When Mo(CO)6 adsorbed on a full inhibitor layer of butyl(dimethylamino)dimethylsilane (bound by SiMe2(nBu)(NMe2) → SiC8H20N* + ½ H2; 2.0 per nm²) on bare W(110) (1.48 nm² cell) is calculated with r2SCAN+rVV10 (remark: not checked against measurements; it binds more strongly between the inhibitors), the adsorption energy for molecular (undissociated) adsorption, negative if favourable is -0.57 eV.

We ran rev-vdW-DF2//r2SCAN+rVV10 on MoO2Cl2 adsorbed on a full inhibitor layer of thiophene (bound by thiophene → C4H3S* + ½ H2; 3.9 per nm²), less one molecule per cell, on bare TiN(100) surface (1.78 nm² cell) (remark: not checked against measurements; its electronic state is in doubt) and found that its adsorption energy for molecular (undissociated) adsorption, negative if favourable is -3.69 eV.

When Mo(CO)6 adsorbed on a full inhibitor layer of methanesulfonic acid (bound by MeSO3H + NH2* → CH3SO3* + NH3; 3.4 per nm²), less one molecule per cell, on a-Si3N4 with an areal density of 4.3 per nm² for NH2 and 4.3 per nm² for NH (1.16 nm² cell) is calculated with optB88-vdW//r2SCAN+rVV10 (remark: not checked against measurements; one patch of a glass that a learned potential made; the slab has a lower form), the adsorption energy for molecular (undissociated) adsorption, negative if favourable is -0.86 eV.

When dimethylbis(methylcyclopentadienyl)hafnium adsorbed on a full inhibitor layer of aniline (bound by aniline + OH* → C6H6N* + H2O; 4.2 per nm²), less one molecule per cell, on amorphous HfO2 with 6.7×10¹⁴ OH/cm² (1.19 nm² cell) is calculated with HSE06-D3(BJ)//r2SCAN+rVV10 (remark: not checked against measurements; one patch of a glass that a learned potential made), the adsorption energy for molecular (undissociated) adsorption, negative if favourable is -0.90 eV.

We ran r2SCAN+rVV10 on bis(cyclopentadienyl)cobalt adsorbed on a full inhibitor layer of (dimethylamino)trimethylsilane (bound by SiMe3(NMe2) + H* → SiC3H9* + C2H7N; 0.7 per nm²) on amorphous SiO2 with a methylated surface, used as a model of SiOCH, having 2.8 Si-CH3 and 1.4 OH per square nanometer (1.45 nm² cell) (remark: not checked against measurements; one patch of a glass that a learned potential made; the slab may have a lower form) and found that its adsorption energy for molecular (undissociated) adsorption, negative if favourable is -0.59 eV.

We ran HSE06-D3(BJ)//r2SCAN+rVV10 on Mo(C6H6)2 adsorbed on a full inhibitor layer of aniline (bound by aniline + OH* → C6H6N* + H2O; 4.5 per nm²) on amorphous Al2O3 with 7.2 OH per nm² (1.11 nm² cell) (remark: not checked against measurements; a structure isn't fully relaxed; one patch of a glass that a learned potential made; the slab has a lower form) and found that its adsorption energy for molecular (undissociated) adsorption, negative if favourable is -0.62 eV.

When RuO4 adsorbed on a full inhibitor layer of benzaldehyde (bound by benzaldehyde → C7H5O* + ½ H2; 2.5 per nm²), less one molecule per cell, on bare Ru(0001) (1.57 nm² cell) is calculated with optB88-vdW//r2SCAN+rVV10 (remark: not checked against measurements; the adsorbed precursor has a lower state, perhaps behind a barrier), the adsorption energy for molecular (undissociated) adsorption, negative if favourable is -3.93 eV.

When acetylacetone (enol) adsorbed on amorphous Ta2O5 with 4.7×10¹⁴ OH/cm² (1.27 nm² cell) is calculated with optB88-vdW//r2SCAN+rVV10 (remark: not checked against measurements; one patch of a glass that a learned potential made; the slab has a lower form), the adsorption energy for molecular (undissociated) adsorption, negative if favourable is -1.46 eV.

When bis(ethylbenzene)molybdenum adsorbed on a full inhibitor layer of butanethiol (bound by BuSH → C4H9S* + ½ H2; 5.9 per nm²), less one molecule per cell, on bare (110) face of molybdenum (1.54 nm² cell) is calculated with rev-vdW-DF2//r2SCAN+rVV10 (remark: not checked against measurements; a structure isn't fully relaxed), the adsorption energy for molecular (undissociated) adsorption, negative if favourable is -0.56 eV.

We ran HSE06-D3(BJ)//r2SCAN+rVV10 on MoOCl4 adsorbed on hydroxylated (-111) surface of monoclinic ZrO2, with 4.5 bridging OH groups per nm² (1.33 nm² cell) (remark: not checked against measurements; includes a rearrangement of the surface) and found that its adsorption energy for molecular (undissociated) adsorption, negative if favourable is -2.78 eV.

We ran optB88-vdW//r2SCAN+rVV10 on butanethiol adsorbed on amorphous WO3 with 4.1 OH per nm² (a model of tungsten's native oxide) (1.46 nm² cell) (remark: not checked against measurements; one patch of a glass that a learned potential made) and found that its adsorption energy for molecular (undissociated) adsorption, negative if favourable is -1.02 eV.

We ran r2SCAN+rVV10 on H2 adsorbed on bare (111) face of platinum (1.07 nm² cell) (remark: its electronic state is in doubt) and found that its adsorption energy for molecular (undissociated) adsorption, negative if favourable is -0.08 eV.

When MoO2Cl2 adsorbed on a full inhibitor layer of butylphosphonic acid (bound by BuPO3H2 → PC4H10O3* + ½ H2; 5.4 per nm²) on bare (111) face of copper (1.48 nm² cell) is calculated with rev-vdW-DF2//r2SCAN+rVV10 (remark: not checked against measurements), the adsorption energy for molecular (undissociated) adsorption, negative if favourable is -0.30 eV.